LAK on r2SCAN geometries predicts that a Zn atom (bonded to 4 O; 3.89 Å from the defect) (the lower in coupling of 2 such) at an O vacancy with one H 4.2 Å away (charge -1; as H on metal; the missing O was bonded to 1 In and 3 Zn; the metals nearest to the vacant site are Ga at 1.5 Å, In at 1.8 Å, Zn at 2.5 Å, Zn at 2.6 Å and Zn at 3.3 Å) in amorphous indium gallium zinc oxide with an atomic ratio of In:Ga:Zn = 1:1:4 (remark: such values missed their lab check; a learned potential made the glass; metals trap two of the electrons, and in HSE06 such forms are almost never as stable as charge +1) has a ⁶⁷Zn C_Q of -23.0 MHz.

r²SCAN gives a Zn atom (bonded to 4 O; 3.47 Å from the defect) at interstitial H (charge -1; as H on metal; nearest metals Zn at 1.7 Å, In at 1.9 Å, In at 2.8 Å, Zn at 2.8 Å and Zn at 2.9 Å) in amorphous indium zinc oxide with an atomic In:Zn ratio of 1:5 (remark: such values missed their lab check; a learned potential made the glass; usually not the lowest form at this charge) a ⁶⁷Zn C_Q of 26.5 MHz and an asymmetry parameter of the nuclear quadrupole interaction of 0.63.

r²SCAN gives a Zn atom (bonded to 5 O at 1.95 to 2.33 Å) in amorphous In-Ga-Zn oxide (In:Ga:Zn = 1:3:2) (defect-free, quenched sample 6) (remark: such values missed their lab check; a learned potential made the glass) a ⁶⁷Zn C_Q of 21.1 MHz and an asymmetry parameter of the nuclear quadrupole interaction of 0.52.

r²SCAN predicts that a Zn atom (bonded to 4 O; 2.95 Å from the defect) at an O vacancy with one H 2.9 Å away (charge -1; as H on metal; the missing O was bonded to 4 Zn; the metals nearest to the vacant site are Zn at 1.5 Å, Zn at 1.6 Å, Zn at 1.8 Å, Zn at 2.3 Å and Zn at 3.2 Å) in amorphous indium zinc oxide with an atomic In:Zn ratio of 1:2 (remark: such values missed their lab check; a learned potential made the glass; it may ionize in a larger cell; metals trap two of the electrons, and in HSE06 such forms are almost never as stable as charge +1) has a ⁶⁷Zn C_Q of 13.7 MHz and an asymmetry parameter of the nuclear quadrupole interaction of 0.74.

HSE06 on r2SCAN geometries predicts that a Zn atom (bonded to 4 O; 3.50 Å from the defect) at an O vacancy with one H 2.6 Å away (charge -1; as H on metal; the missing O was bonded to 2 In and 1 Zn; the metals nearest to the vacant site are In at 1.5 Å, In at 1.9 Å, Zn at 3.3 Å, Zn at 3.4 Å and Zn at 3.5 Å) in reduced-density amorphous InGaZnO₄ (ρ = 5.53 g cm⁻³) (remark: such values missed their lab check; a learned potential made the glass; the structure isn't a minimum in HSE06; metals trap two of the electrons, and in HSE06 such forms are almost never as stable as charge +1) has a ⁶⁷Zn C_Q of 28.2 MHz.

HSE06 on r2SCAN geometries predicts that a Zn atom (bonded to 6 O; 3.81 Å from the defect) at an O vacancy (charge 0; the missing O was bonded to 2 Ga and 2 Zn; nearest metals Ga at 1.2 Å, Ga at 1.6 Å, Zn at 2.4 Å, Zn at 2.4 Å and Zn at 3.4 Å) in amorphous gallium zinc oxide with an atomic Ga:Zn ratio of 1:1 (remark: such values missed their lab check; a learned potential made the glass) has a ⁶⁷Zn C_Q of 15.5 MHz.

r²SCAN gives a Zn atom (neighbours O at 1.93, 1.96 and 2.11 Å; H at 1.70 Å; nearest metal Zn at 2.62 Å; 1.7 Å from the defect) at interstitial H (charge -1; as H on metal; nearest metals Zn at 1.7 Å, Zn at 1.7 Å, Zn at 2.1 Å, In at 3.4 Å and Zn at 3.5 Å) in amorphous indium zinc oxide with an atomic In:Zn ratio of 1:1 (remark: such values missed their lab check; a learned potential made the glass; usually not the lowest form at this charge; includes a lasting rearrangement of the glass; the sign means little, as η is near 1) a ⁶⁷Zn C_Q of 14.0 MHz and an asymmetry parameter of the nuclear quadrupole interaction of 0.95.

HSE06 on r2SCAN geometries predicts that a Zn atom (bonded to 4 O at 1.90 to 2.13 Å) in amorphous indium gallium zinc oxide with an atomic ratio of In:Ga:Zn = 1:1:2 (quenched sample no. 8, free of defects) (remark: such values missed their lab check; a learned potential made the glass) has a ⁶⁷Zn C_Q of 30.7 MHz.

HSE06 on r2SCAN geometries predicts that a Zn atom (bonded to 5 O at 1.95 to 2.27 Å) in amorphous Ga-Zn oxide (Ga:Zn = 1:2) (defect-free, quenched sample 3) (remark: such values missed their lab check; a learned potential made the glass) has a ⁶⁷Zn C_Q of 21.3 MHz.

LAK on r2SCAN geometries gives a Zn atom (bonded to 5 O; to 4 O without the defect; 3.78 Å from the defect) at interstitial H (charge -1; as H on metal; nearest metals Zn at 1.6 Å, In at 2.6 Å, Zn at 2.7 Å, Ga at 3.1 Å and Zn at 3.1 Å) in amorphous In-Ga-Zn oxide (In:Ga:Zn = 5:1:6) (remark: such values missed their lab check; a learned potential made the glass; usually not the lowest form at this charge; includes a lasting rearrangement of the glass) a ⁶⁷Zn C_Q of -14.4 MHz.

HSE06 on r2SCAN geometries predicts that a Zn atom (bonded to 4 O; 3.79 Å from the defect) at interstitial H (charge -1; as H on metal; nearest metals Zn at 1.6 Å, Ga at 2.6 Å, Zn at 2.7 Å, Zn at 3.0 Å and Ga at 3.0 Å) in amorphous gallium zinc oxide with an atomic Ga:Zn ratio of 1:5 (remark: such values missed their lab check; a learned potential made the glass; usually not the lowest form at this charge; includes a lasting rearrangement of the glass) has a ⁶⁷Zn C_Q of 10.9 MHz.

r²SCAN gives a Zn atom (bonded to 4 O; 3.86 Å from the defect) at interstitial H (charge -1; as H on metal; nearest metals Zn at 1.6 Å, Zn at 1.8 Å, Ga at 2.5 Å, Zn at 3.1 Å and Zn at 3.3 Å) in amorphous In-Ga-Zn oxide (In:Ga:Zn = 1:3:6) (remark: such values missed their lab check; a learned potential made the glass; usually not the lowest form at this charge) a ⁶⁷Zn C_Q of -17.4 MHz and an asymmetry parameter of the nuclear quadrupole interaction of 0.68.

HSE06 on r2SCAN geometries gives a Zn atom (bonded to 4 O; to 5 O without the defect; 2.46 Å from the defect) at an O vacancy holding two H (charge 0; as two H on metals; the missing O was bonded to 2 Ga and 2 Zn; nearest metals Ga at 2.2 Å, Ga at 2.4 Å, Zn at 2.5 Å, Zn at 2.6 Å and Ga at 3.6 Å) in amorphous gallium zinc oxide with an atomic Ga:Zn ratio of 2:1 (remark: such values missed their lab check; a learned potential made the glass) a ⁶⁷Zn C_Q of -25.3 MHz.

r²SCAN predicts that a Zn atom (bonded to 5 O at 1.96 to 2.35 Å) in amorphous indium gallium zinc oxide with an atomic ratio of In:Ga:Zn = 4:1:1 (quenched sample no. 5, free of defects) (remark: such values missed their lab check; a learned potential made the glass) has a ⁶⁷Zn C_Q of 11.1 MHz and an asymmetry parameter of the nuclear quadrupole interaction of 0.61.

LAK on r2SCAN geometries predicts that a Zn atom (bonded to 4 O; 3.05 Å from the defect) at an O vacancy with one H 2.9 Å away (charge -1; as H on metal; the missing O was bonded to 3 Ga; the metals nearest to the vacant site are Ga at 1.6 Å, Ga at 1.6 Å, Ga at 2.1 Å, Ga at 3.4 Å and Ga at 3.4 Å) in amorphous Ga-Zn oxide (Ga:Zn = 5:1) (remark: such values missed their lab check; a learned potential made the glass; metals trap two of the electrons) has a ⁶⁷Zn C_Q of 17.0 MHz.

HSE06 on r2SCAN geometries gives a Zn atom (bonded to 5 O; 3.89 Å from the defect) at an O vacancy holding two H (charge +2; as one H on metal and a hydroxyl; the missing O was bonded to 4 In; nearest metals In at 1.9 Å, In at 2.0 Å, In at 2.4 Å, In at 2.6 Å and In at 3.3 Å) in amorphous indium zinc oxide with an atomic In:Zn ratio of 2:1 (remark: such values missed their lab check; a learned potential made the glass; includes a lasting rearrangement of the glass) a ⁶⁷Zn C_Q of 23.2 MHz.

HSE06 on r2SCAN geometries predicts that a Zn atom (bonded to 4 O; 3.98 Å from the defect) at an O vacancy holding two H (charge 0; as two H on metals; the missing O was bonded to 1 In and 2 Ga; nearest metals Ga at 2.1 Å, In at 2.1 Å, Ga at 2.4 Å, Ga at 3.2 Å and In at 3.7 Å) in amorphous In-Ga-Zn oxide (In:Ga:Zn = 3:2:1) (remark: such values missed their lab check; a learned potential made the glass) has a ⁶⁷Zn C_Q of 27.6 MHz.

HSE06 on r2SCAN geometries predicts that a Zn atom (bonded to 4 O at 1.96 to 2.13 Å) in amorphous indium gallium zinc oxide with an atomic ratio of In:Ga:Zn = 1:2:1 (quenched sample no. 8, free of defects) (remark: such values missed their lab check; a learned potential made the glass) has a ⁶⁷Zn C_Q of 40.5 MHz.

HSE06 on r2SCAN geometries predicts that a Zn atom (bonded to 6 O; 3.72 Å from the defect) at an O vacancy with one H 2.2 Å away (charge -1; as H on metal; the missing O was bonded to 1 In and 2 Ga; the metals nearest to the vacant site are Ga at 1.0 Å, Ga at 1.8 Å, In at 2.7 Å, In at 3.0 Å and Zn at 3.4 Å) in amorphous indium gallium zinc oxide with an atomic ratio of In:Ga:Zn = 2:1:1 (remark: such values missed their lab check; a learned potential made the glass; metals trap two of the electrons, and in HSE06 such forms are almost never as stable as charge +1) has a ⁶⁷Zn C_Q of 14.5 MHz.

r²SCAN predicts that a Zn atom (bonded to 4 O and 1 H; to 4 O without the defect; 1.79 Å from the defect) at an O vacancy with one H 2.4 Å away (charge -1; as H on metal; the missing O was bonded to 1 In and 3 Zn; the metals nearest to the vacant site are In at 1.7 Å, Zn at 1.8 Å, Zn at 2.0 Å, Zn at 2.3 Å and In at 3.3 Å) in amorphous indium zinc oxide with an atomic In:Zn ratio of 1:3 (remark: such values missed their lab check; a learned potential made the glass; it may ionize in a larger cell; metals trap two of the electrons, and in HSE06 such forms are almost never as stable as charge +1) has a ⁶⁷Zn C_Q of 29.8 MHz and an asymmetry parameter of the nuclear quadrupole interaction of 0.43.

HSE06 on r2SCAN geometries gives a Zn atom (bonded to 4 O; 2.39 Å from the defect) at an O vacancy holding two H (charge +2; as one H on metal and a hydroxyl; the missing O was bonded to 1 In, 1 Ga and 1 Zn; nearest metals Ga at 1.7 Å, In at 2.3 Å, Zn at 2.4 Å, In at 3.3 Å and Zn at 3.4 Å) in amorphous indium gallium zinc oxide with an atomic ratio of In:Ga:Zn = 2:1:2 (remark: such values missed their lab check; a learned potential made the glass; the sign means little, as η is near 1) a ⁶⁷Zn C_Q of 23.8 MHz.

r²SCAN gives a Zn atom (bonded to 4 O; 2.96 Å from the defect) at an O vacancy with one H 2.8 Å away (charge -1; as H on metal; the missing O was bonded to 1 In, 1 Ga and 2 Zn; the metals nearest to the vacant site are Ga at 1.5 Å, In at 1.8 Å, Zn at 2.7 Å, Zn at 2.9 Å and Zn at 3.0 Å) in amorphous indium gallium zinc oxide with an atomic ratio of In:Ga:Zn = 3:1:2 (remark: such values missed their lab check; a learned potential made the glass; it may ionize in a larger cell; metals trap two of the electrons, and in HSE06 such forms are almost never as stable as charge +1) a ⁶⁷Zn C_Q of 28.7 MHz and an asymmetry parameter of the nuclear quadrupole interaction of 0.35.

r²SCAN gives a Zn atom (bonded to 4 O at 1.89 to 2.02 Å) in amorphous indium zinc oxide with an atomic In:Zn ratio of 5:1 (quenched sample no. 5, free of defects) (remark: such values missed their lab check; a learned potential made the glass) a ⁶⁷Zn C_Q of -23.2 MHz and an asymmetry parameter of the nuclear quadrupole interaction of 0.36.